Simulation summary

Within rev-vdW-DF2, the reaction MoOI2* → MoOI* + I* on Mo/Si-terminated tetragonal MoSi2(110) (remark: this method puts whole depositions too far uphill) is found to have a reaction energy with each species adsorbed separately of 0.36 eV.

Within RPBE//rev-vdW-DF2, the splitting of surface-bound N2H4 into 2 surface-bound NH2 fragments on molybdenum(321) with a pre-existing fluorine coverage of 10.8 atoms per nm² (1.11 nm² cell) (remark: not checked against measurements; the layer rearranges into a higher form than its reference, and a lower one may exist) is found to have a reaction energy with each species adsorbed separately of -1.78 eV.